| Compound | System | Theory | Remark | Result |
|---|---|---|---|---|
| SiO₂/Si(001) (model 3) | Si dangling bond (backed by three Si, a centre of the Pb family) with added OH near the interface, Si side of interface 1, d = 0.9 Å | HSE06 | one site in one model; the site was built around H, so may be tight; a lower structure may be missing; includes a wider rearrangement of the stack; not checked against measurements | E_B vs. free OH radical, positive if bound, constant charge 0 5.17 eV; binding energy (positive if bound) relative to a free OH radical (Fermi level at the VBM of Si) 5.17 eV; binding energy (positive if bound) relative to a free OH radical (Fermi level at mid-gap of Si) 5.17 eV; binding energy (positive if bound) relative to a free OH radical (Fermi level at the CBM of Si) 4.89 eV |
| As dangling bond (backed by one As, one Ga and one In) with added OH near the interface of Al2O3 on As-terminated In0.5Ga0.5As(001) | 0.9 Å deep in In₀.₅Ga₀.₅As, interface 1, top As-terminated In₀.₅Ga₀.₅As(001)/Al₂O₃ interface | r2SCAN | one site in one model; the site was built around H, so may be tight; a lower structure may be missing; the passivant doesn't stay bonded at the defect; the defect moves or rebonds away from this site; not checked against measurements | E_B vs. free OH radical, positive if bound, constant charge -1 3.94 eV; binding energy (positive if bound) relative to a free OH radical (Fermi level at the VBM of In0.5Ga0.5As) 3.94 eV; binding energy (positive if bound) relative to a free OH radical (Fermi level at mid-gap of In0.5Ga0.5As) 3.94 eV; binding energy (positive if bound) relative to a free OH radical (Fermi level at the CBM of In0.5Ga0.5As) 3.94 eV |
| Si dangling bond (backed by two Si and one O) with added OH near the interface of HfO2 on Si(001) | at a depth of 0.5 Å in Si, measured from interface 1 between its upper (001) face and HfO₂ | r2SCAN | one site in one model; the site was built around H, so may be tight; a lower structure may be missing; not checked against measurements | E_B vs. free OH radical, positive if bound, constant charge 0 5.30 eV; binding energy (positive if bound) relative to a free OH radical (Fermi level at the VBM of Si) 5.30 eV; binding energy (positive if bound) relative to a free OH radical (Fermi level at mid-gap of Si) 5.30 eV; binding energy (positive if bound) relative to a free OH radical (Fermi level at the CBM of Si) 5.30 eV |